Calculated properties

crystal  case  method  remark  result
As vacancy near the interface of pseudomorphic Al0.25Ga0.75As on GaAs(001)  9.2 Å inside the GaAs layer from interface no. 1, 4-fold Ga coordination  HSE06  one site in one model; the defect moves or rebonds away from this site; not converged with the cell's size; this method missed its lab check  effective correlation energy U (negative for negative-U behavior), charge state -1 0.59 eV; effective correlation energy U (negative for negative-U behavior), charge state -2 -0.46 eV
gallium vacancy near the heterointerface of pseudomorphic Al0.25Ga0.75N grown on GaN(0001)  1.0 Å into the Al0.25Ga0.75N from interface 2, the N-face (000-1) of GaN against Al0.25Ga0.75N, site bonded to 4 N  TASK  one site in one model; the defect moves or rebonds away from this site; not converged with the cell's size; the same calculation in HSE06 missed its lab check  effective correlation energy U (negative for negative-U behavior), charge state +3 1.02 eV
O vacancy near the interface of SiO2 on the polar faces of Al0.25Ga0.75N  Al0.25Ga0.75N(000-1)/a-SiO2, N face, interface 2, 2.7 Å into a-SiO2, site coordinated by 2 Si  HSE06  one site in one model; includes a wider rearrangement of the stack; not converged with the cell's size; this method missed its lab check  effective correlation energy U (negative for negative-U behavior), charge state +1 -1.77 eV
interstitial H near the interface of amorphous Al2O3 on amorphous Si3N4  3.8 Å into the amorphous Si3N4 from interface 2, bonded to 1 N at charge +1, bonded to 1 Si at charge -1  HSE06  one site in one model; its rebonding leaves an atom further out short of a bond; the H stays a proton, with its electrons on the stack's own atoms; not converged with the cell's size; its depth differs with its charge; this method missed its lab check  effective correlation energy U (negative for negative-U behavior), charge state 0 -2.47 eV
amorphous indium zinc oxide (In:Zn = 2:1 in atomic ratio) with interstitial oxygen  at a site where it sits at charge 0 as a peroxide ion, one O bonded to In at 2.21, 2.27 and 2.27 Å, the other O to In at 2.09, 2.36 and 2.64 Å  HISS  a learned potential made the glass; not checked against measurements, and a related check on crystals missed; a single hole may be bound too weakly; one site in one model; includes a lasting rearrangement of the glass  effective correlation energy U_eff -1.17 eV
an O vacancy near the interface of Al2O3 on As-terminated GaAs(001)  4.0 Å into the amorphous Al2O3 from interface 1, the upper As-terminated (001) face of GaAs against Al2O3, at a site bonded to 3 Al  HSE06  one site in one model; not converged with the cell's size; a lower structure may be missing; this method missed its lab check  effective correlation energy U (negative for negative-U behavior), charge state +1 -0.97 eV
V_O near the a-Al2O3/bixbyite-In2O3(001) interface  3-coordinated site (all Al) in amorphous Al2O3, 3.1 Å away from interface 2  TASK  one site in one model; not converged with the cell's size; a lower structure may be missing; the same calculation in HSE06 missed its lab check  effective correlation energy U (negative for negative-U behavior), charge state +1 -1.25 eV
N on O's site near the interface of amorphous SiO2 on amorphous InGaZnO4  1.3 Å into the amorphous SiO2 from interface 1, at a site bonded to 2 Si + 1 Zn  r2SCAN  one site in one model; the same calculation in HSE06 missed its lab check  effective correlation energy U (negative for negative-U behavior), charge state 0 1.17 eV
interstitially incorporated O close to where the SiO2 film meets the 4H-SiC(11-20) substrate  located 0.4 Å inside the amorphous SiO2 layer from interface 2, coordinated by 1 C + 2 Si at charge 0 and by 2 Si at charge -2  HSE06  one site in one model; its rebonding leaves an atom further out short of a bond; its depth differs with its charge; this method missed its lab check  effective correlation energy U (negative for negative-U behavior), charge state -1 0.14 eV
nitrogen vacancy near the Al2SiO5/GaN(0001) interface  d = 3.5 Å from interface 2 into GaN, (000-1) N-face of GaN abutting Al2SiO5, NN: 4 Ga  TASK  one site in one model; not converged with the cell's size; an unsure charge correction; the same calculation in HSE06 missed its lab check  effective correlation energy U (negative for negative-U behavior), charge state +2 -0.45 eV; effective correlation energy U (negative for negative-U behavior), charge state +1 2.32 eV
a Ga vacancy near the interface of pseudomorphic Al0.5Ga0.5N on GaN(0001)  1.0 Å into the GaN from interface 1, the Ga face, (0001), of GaN against Al0.5Ga0.5N, at a site bonded to 4 N  r2SCAN  one site in one model; the defect moves or rebonds away from this site; a broken-symmetry spin state; the same calculation in HSE06 missed its lab check  effective correlation energy U (negative for negative-U behavior), charge state +1 0.17 eV
Ge-for-Si substitution near the SiO2/Si3N4 interface  site with 1 N and 3 O neighbors in amorphous SiO2, 0.9 Å away from interface 2  r2SCAN  one site in one model; the same calculation in HSE06 missed its lab check  effective correlation energy U (negative for negative-U behavior), charge state -1 -0.05 eV
H interstitial in the interfacial region of HfO2 on Ga-terminated (001) GaAs  5.4 Å into the GaAs from interface 2, the lower cation-terminated (001) face of GaAs against HfO2, bonded to 1 As + 1 Ga at charge +1, bonded to 1 Ga at charge -1  TASK  one site in one model; its depth differs with its charge; the same calculation in HSE06 missed its lab check  effective correlation energy U (negative for negative-U behavior), charge state 0 -0.79 eV
an O vacancy near the interface of amorphous La2O3 on amorphous SiO2  3.1 Å into the amorphous La2O3 from interface 1, at a site bonded to 4 La  TASK  one site in one model; a charge may be bound only by the small cell; the same calculation in HSE06 missed its lab check  effective correlation energy U (negative for negative-U behavior), charge state 0 0.29 eV
N vacancy near the interface of Si3N4 on the polar faces of GaN  GaN(000-1)/a-Si3N4, N face, interface 2, 3.7 Å into a-Si3N4, site coordinated by 3 Si  r2SCAN  one site in one model; includes a wider rearrangement of the stack; not converged with the cell's size; the same calculation in HSE06 missed its lab check  effective correlation energy U (negative for negative-U behavior), charge state +2 0.16 eV
O-site N near the a-Al2O3/a-InGa3Zn2O8 interface  distance to interface 1 = 6.3 Å, in a-InGa3Zn2O8, nearest neighbors 1 × Ga, 2 × In, 1 × Zn  TASK  one site in one model; not converged with the cell's size; the same calculation in HSE06 missed its lab check  effective correlation energy U (negative for negative-U behavior), charge state 0 0.27 eV
Ga-site W near the a-Al2O3/a-InGaZnO4 interface  5-coordinated site (all O) in amorphous InGaZnO4, 0.6 Å away from interface 2  HISS  one site in one model; not converged with the cell's size; an unsure charge correction  effective correlation energy U (negative for negative-U behavior), charge state +2 0.66 eV; effective correlation energy U (negative for negative-U behavior), charge state +1 -0.31 eV
As_In point defect close to the HfO2/InAs(001) interface, In-terminated on the InAs side  InAs side of interface 2 between the lower cation-terminated InAs(001) surface and HfO2, depth 0.9 Å, site bonded to 2 As and 2 O  HISS  one site in one model; the same calculation in HSE06 missed its lab check  effective correlation energy U (negative for negative-U behavior), charge state +1 -0.20 eV
a Ga vacancy near the interface of SiO2 on the polar faces of GaN  3.3 Å into the GaN from interface 1, the Ga face, (0001), of GaN against SiO2, at a site bonded to 4 N  HISS  one site in one model; the defect moves or rebonds away from this site; not converged with the cell's size; the same calculation in HSE06 missed its lab check  effective correlation energy U (negative for negative-U behavior), charge state +3 0.89 eV
gallium vacancy near the heterointerface of pseudomorphic In0.5Ga0.5As grown on InP(001)  5.2 Å inside the In0.5Ga0.5As layer from interface no. 1, 4-fold As coordination  HSE06  one site in one model; a broken-symmetry spin state; this method missed its lab check  effective correlation energy U (negative for negative-U behavior), charge state -2 0.32 eV
interstitial H near the interface of orthorhombic Hf0.5Zr0.5O2(100) on amorphous SiO2  1.8 Å into the amorphous SiO2 from interface 1, bonded to 1 O at charge +1, bonded to 1 Si at charge -1  TASK  one site in one model; the H stays a proton, with its electrons on the stack's own atoms; the same calculation in HSE06 missed its lab check  effective correlation energy U (negative for negative-U behavior), charge state 0 -3.45 eV
Hf-site Zn near the a-HfO2/a-InGaZn4O7 interface  7-coordinated site (all O) in amorphous HfO2, 1.0 Å away from interface 2  HISS  one site in one model; includes a wider rearrangement of the stack; involves a charge at which the stack's own anions bond to each other; not converged with the cell's size; the same calculation in HSE06 missed its lab check  effective correlation energy U (negative for negative-U behavior), charge state +1 -0.42 eV
substitutional W on the Hf site near the interface of amorphous HfO2 on monolayer WSe2  7-coordinated site (all O) in amorphous HfO2, 5.9 Å away from interface 1  HSE06+D3(BJ)  one site in one model; not converged with the cell's size; this method missed its lab check  effective correlation energy U (negative for negative-U behavior), charge state 0 1.50 eV
interstitial O2 in amorphous In-Zn-O (In:Zn = 1:1)  mean over near-void sites  HISS  a learned potential made the glass; not checked against measurements, and a related check on crystals missed  effective correlation energy U_eff 0.25 eV
O-site N near the a-HfO2/a-In3GaZn2O8 interface  distance to interface 1 = 0.5 Å, in a-HfO2, nearest neighbors 2 × Hf, 1 × In, 1 × Zn  TASK  one site in one model; includes a wider rearrangement of the stack; the same calculation in HSE06 missed its lab check  effective correlation energy U (negative for negative-U behavior), charge state 0 -0.29 eV
oxygen vacancy near the HfO2/GaN(0001) interface  GaN(000-1)/a-HfO2, N face, interface 2, 1.9 Å into a-HfO2, site coordinated by 2 Hf  r2SCAN  one site in one model; the same calculation in HSE06 missed its lab check  effective correlation energy U (negative for negative-U behavior), charge state 0 0.01 eV; effective correlation energy U (negative for negative-U behavior), charge state -1 0.45 eV
interstitial O in amorphous In-Ga-Zn oxide (In:Ga:Zn = 1:2:1)  at a site where it rests at charge 0 as a peroxide ion, with O bonded to Ga at 1.91 Å, Zn at 1.94 Å, and O bonded to Ga at 1.87 Å  HISS  a learned potential made the glass; not checked against measurements, and a related check on crystals missed; a single hole may be bound too weakly; one site in one model; includes a lasting rearrangement of the glass  effective correlation energy U_eff -0.82 eV
N-doped amorphous In-Ga-O (one N_O, In:Ga = 1:5)  site: O, original bonds: O–Ga 1.84 Å, O–Ga 1.85 Å, O–Ga 2.14 Å  DD-PBE0  a learned potential made the glass; not checked against measurements, and a related check on crystals missed; a single hole may be bound too weakly; one site in one model  effective correlation energy U_eff 0.46 eV
H interstitial near the amorphous Al2O3/monolayer MoS2 interface  5.7 Å inside a-Al2O3 from interface 2, coordinated by 1 O (q = +1) or 2 Al (q = -1)  r2SCAN+rVV10  one site in one model; its depth differs with its charge; the same calculation in HSE06 missed its lab check  effective correlation energy U (negative for negative-U behavior), charge state 0 -3.80 eV
Si vacancy near the interface of HfO2/SiO2 on Si0.75Ge0.25(001) pseudomorphically strained to Si  d = 7.3 Å from interface 4 on the Si0.75Ge0.25 side, lower Si0.75Ge0.25 (001) face contacting SiO2, 1×Ge + 3×Si coordination  TASK  one site in one model; a nearby site is lower; a lower state of another sort isn't counted; includes a wider rearrangement of the stack; not converged with the cell's size; the same calculation in HSE06 missed its lab check  effective correlation energy U (negative for negative-U behavior), charge state -1 0.30 eV
nitrogen vacancy near the Si2N2O/Si(001) interface  3-coordinated site (all Si) in amorphous Si2N2O, 0.4 Å away from interface 1  TASK  one site in one model; the same calculation in HSE06 missed its lab check  effective correlation energy U (negative for negative-U behavior), charge state 0 -0.46 eV
O vacancy in the interfacial region between an amorphous Al2O3 film and the ZnO(11-20) substrate  3-coordinated site (all Al) in amorphous Al2O3, 2.1 Å away from interface 1  TASK  one site in one model; not converged with the cell's size; a charge may be bound only by the small cell; a lower structure may be missing; the same calculation in HSE06 missed its lab check  effective correlation energy U (negative for negative-U behavior), charge state +1 -1.49 eV